Simulation summary

Σ83 coincidence site lattice (735)[11-2] symmetric tilt boundary in fcc Rh / r²SCAN / radius of the largest interstitial hole, to the nearest nucleus 2.19 Å
Σ11 (110) twist grain boundary in fcc Cu / r²SCAN / radius of the largest interstitial hole, to the nearest nucleus 1.92 Å
the asymmetric 90° grain boundary (1 0 0)/(0 1 0) in MnP-type NiSi / r²SCAN / radius of the largest interstitial hole, to the nearest nucleus 2.12 Å
Σ9 (111)/(-1-15)[1-10] asymmetric tilt grain boundary in CsCl-type IrAl / r²SCAN / radius of the largest interstitial hole, to the nearest nucleus 2.12 Å
Σ67 (972)[-111] symmetric tilt grain boundary in bcc W / r²SCAN / radius of the largest interstitial hole, to the nearest nucleus 2.15 Å
the Σ13 (510)[001] symmetric tilt grain boundary in θ-CuAl2 / r²SCAN (remark: a lower structure may exist) / radius of the largest interstitial hole, to the nearest nucleus 2.18 Å
twin boundary on (40-45) in WC-type TaN / r²SCAN (remark: a lower structure may exist) / radius of the largest interstitial hole, to the nearest nucleus 2.15 Å
asymmetric 51.7° grain boundary (6 -8 5)/(2 0 -1) (Σ25) in CsCl-type RuAl / r²SCAN / radius of the largest interstitial hole, to the nearest nucleus 2.13 Å
Σ97 (940)[001] symmetric tilt grain boundary in fcc Al / r²SCAN / radius of the largest interstitial hole, to the nearest nucleus 2.38 Å
Σ5 (430)/(100)[001] asymmetric tilt grain boundary in CsCl-type NiAl / r²SCAN / radius of the largest interstitial hole, to the nearest nucleus 2.10 Å
Σ17 (410)[001] symmetric tilt boundary of a diamond-cubic germanium bicrystal / r²SCAN / radius of the largest interstitial hole, to the nearest nucleus 2.69 Å
the Σ5 (210)[001] symmetric tilt grain boundary in bcc Mo / r²SCAN / radius of the largest interstitial hole, to the nearest nucleus 2.07 Å
the (33-62)[1-100] symmetric tilt grain boundary in hcp Ru / r²SCAN / radius of the largest interstitial hole, to the nearest nucleus 2.03 Å
the Σ13 (320)[001] symmetric tilt grain boundary in diamond-cubic C / r²SCAN / radius of the largest interstitial hole, to the nearest nucleus 1.69 Å
Σ5 (310)[001] symmetric tilt grain boundary in L12 Al3Sc / r²SCAN / radius of the largest interstitial hole, to the nearest nucleus 2.33 Å
Σ17 (410)[001] symmetric tilt boundary of a diamond-cubic silicon bicrystal / r²SCAN / radius of the largest interstitial hole, to the nearest nucleus 2.57 Å
Σ43 (335)[1-10] symmetric tilt grain boundary in bcc Ta / r²SCAN (remark: a lower structure may exist; may depend on the cell's size) / radius of the largest interstitial hole, to the nearest nucleus 2.12 Å
the (103) twin boundary in C54 TiSi2, with a the shortest axis and c the longest / r²SCAN / radius of the largest interstitial hole, to the nearest nucleus 1.96 Å
the Σ41 (910)[001] symmetric tilt grain boundary in bcc Nb / r²SCAN (remark: may depend on the cell's size) / radius of the largest interstitial hole, to the nearest nucleus 2.40 Å
(100) TB in monoclinic ZrO2 / r²SCAN / radius of the largest interstitial hole, to the nearest nucleus 2.05 Å
Ru2Al3 grain boundary (Os2Al3 structure type, asymmetric, 90°, planes (1 0 -3)/(-5 3 6)) / r²SCAN / radius of the largest interstitial hole, to the nearest nucleus 2.14 Å
the asymmetric 35.4° grain boundary (1 -4 1)/(-11 -4 5) (Σ27) in fluorite CoSi2 / r²SCAN (remark: may depend on the cell's size) / radius of the largest interstitial hole, to the nearest nucleus 2.43 Å
symmetric [1-100] tilt GB on the (11-21) plane in hcp Re / r²SCAN / radius of the largest interstitial hole, to the nearest nucleus 1.94 Å
Σ51 (117)[1-10] symmetric tilt grain boundary in fluorite NiSi2 / r²SCAN (remark: a lower structure may exist; may depend on the cell's size) / radius of the largest interstitial hole, to the nearest nucleus 2.58 Å
[010] symmetric tilt grain boundary with (203) boundary plane in C11b WSi2 / r²SCAN (remark: a lower structure may exist) / radius of the largest interstitial hole, to the nearest nucleus 2.15 Å
the (33-62) twin boundary in WC-type WC / r²SCAN / radius of the largest interstitial hole, to the nearest nucleus 1.93 Å
the Σ11 (332)[1-10] symmetric tilt grain boundary in rock-salt MgO / r²SCAN / radius of the largest interstitial hole, to the nearest nucleus 2.01 Å
Σ13 (31-40)[0001] symmetric tilt grain boundary in hcp Os / r²SCAN / radius of the largest interstitial hole, to the nearest nucleus 2.05 Å
CsCl-type RhAl 1/2[1 -1 1](3 1 0) antiphase boundary / r²SCAN / radius of the largest interstitial hole, to the nearest nucleus 1.80 Å
asymmetric 61.9° grain boundary (1 -5 5)/(-7 -1 1) (Σ17) in L12 Zr3Al / r²SCAN (remark: may depend on the cell's size) / radius of the largest interstitial hole, to the nearest nucleus 2.53 Å
the asymmetric 73° grain boundary (4 -1 -3)/(-2 1 15) in D023 Al3Zr / r²SCAN / radius of the largest interstitial hole, to the nearest nucleus 2.36 Å
Σ5 (210)[001] symmetric tilt grain boundary in β-Sn / r²SCAN (remark: r2SCAN puts another bulk phase lower) / radius of the largest interstitial hole, to the nearest nucleus 2.54 Å